When an In atom (bonded to 5 O; 2.90 Å from the defect) at interstitial H (charge -1; as H on metal; nearest metals Ga at 1.6 Å, Zn at 1.7 Å, In at 2.9 Å, Zn at 3.0 Å and Zn at 3.5 Å) in am-InGaZnO4 is calculated with r²SCAN (remark: not checked against measurements; a learned potential made the glass; usually not the lowest form at this charge; includes a lasting rearrangement of the glass; without the cell's charged background, about 0.2 eV higher per unit of positive charge; with the core hole its sign may differ), the In 1s binding energy shift without final-state effects, relative to the In average in the defect-free film is -0.15 eV and the ΔE_B(In 1s, initial state) with respect to the same site in the defect-free cell is 0.08 eV.